{"compound": "Be4B", "space_group": "P4/nmm", "method": "revPBE", "elastic modulus C33 [GPa]": 300, "elastic modulus C44 [GPa]": 166, "elastic modulus C66 [GPa]": 106}